Simulation summary

Crystal; Case; Functional; ¹⁷O isotropic hyperfine coupling constant [MHz]; Anisotropic part b of the ¹⁷O hyperfine interaction (A∥ = a_iso + 2b) [MHz]; CQ(¹⁷O) [MHz]; Quadrupolar asymmetry parameter ηQ; Atomic spin population (Voronoi partitioning) [electrons]; Local s-channel spin population (PAW-sphere projection) [electrons]
monoclinic hafnium(IV) oxide; Ag_Hf, charge -2, spin 1/2, about C1 symmetry, nucleus: O with 2 Hf at 1.97 to 2.07 Å and 1 Ag at 2.07 Å, 2.07 Å from the atom with the most spin; HSE06; -56.1; -18.1; -2.97; 0.45; 0.107; 0.007